First-principles data

SrAcFeTaO6 (P21, monoclinic); r²SCAN+U; signed distance to the hull of all other phases (positive above): -13 meV per atom
Ba2CePtO6 (Fm-3m, cubic); HSE06; calculated band gap E_g: 3.26 eV
NaPb3PmO5 (P-6, hexagonal); r²SCAN; D_calc: 6.89 g/cm³; signed distance to the hull of all other phases (positive above): 192 meV per atom
SnNbF6 (Immm, orthorhombic); r²SCAN+rVV10; magnetic moment: 0.00 μB per atom
SrFe5OsO11 (P-3m1, trigonal); r²SCAN+U; magnetic moment: 0.39 μB per atom
HgPdSe2 (P42/mmc, tetragonal); r²SCAN+rVV10; ΔH_f: -0.17 eV per atom
NaV4O8 (I-4); r²SCAN+U; magnetic moment: 0.38 μB per atom
(132)-oriented ZnIn2As2Te surface (Imm2, orthorhombic); r²SCAN; surface energy: 0.50 J/m^2
CuNi9O10 (P-1), (120) surface; r²SCAN+U; surface energy: 1.01 J/m^2
Cr2Mn2Ir3Pt (P-4m2), (001) surface; r²SCAN; surface energy: 2.43 J/m^2
NaFe5O8 (P-3c1, trigonal); r²SCAN+U; ΔH_f: -1.70 eV per atom
LaCoThS5 (Cc, monoclinic); r²SCAN+rVV10 (remark: the magnetic order is undecided); maximum on-site magnetic moment: 1.82 Bohr magnetons; spontaneous magnetization: 0.00 T; E(lowest non-FM order) − E(FM): -0.6 meV per magnetic atom
MgSnSiO5 (Pnnm, orthorhombic); r²SCAN+rVV10; V/N: 12.8 Å3/atom
In2AlAsP2 (Cc, monoclinic); r²SCAN+rVV10; magnetic moment: 0.00 μB per atom
MnCuZnP2 (Pnma, orthorhombic); r²SCAN+rVV10; ΔH_f: -0.26 eV per atom
YPdGe (Imm2); r²SCAN; V/N: 19.5 Å3/atom
Co2Te3 (R-3); PBEsol; D_calc: 8.46 g/cm³; signed distance to the hull of all other phases (positive above): 18 meV per atom; Fermi-level density of states: 0.79 per eV per atom
FeNbO2F4 (Pc, monoclinic); r²SCAN+U+rVV10; maximum on-site magnetic moment: 4.05 Bohr magnetons; spontaneous magnetization: 0.00 T; E(lowest non-FM order) − E(FM): -52 meV per magnetic atom
CuTaWO7 (P-1, triclinic); r²SCAN+rVV10; V/N: 11.5 Å3/atom
delafossite YCuO2 (R-3m, rhombohedral); the RPA on formation and cohesion (on r²SCAN's orbitals); ΔE_f^RPA: -2.65 eV per atom; E_coh (RPA): 5.76 eV per atom
YMo2N3 (P-31m, trigonal); r²SCAN; calculated band gap E_g: 0.00 eV
TlInO4H2 (R-3m, rhombohedral); r²SCAN+rVV10; magnetic moment: 0.00 μB per atom
BaV3O8 (P21/m); HSE06; calculated smallest direct gap: 3.21 eV; D_calc: 4.25 g/cm³; signed distance to the hull of all other phases (positive above): -5 meV per atom
SrHgNb2O7 (Imma); G₀W₀@r²SCAN, before the exciton; calculated G0W0 band gap without excitonic effects: 4.05 eV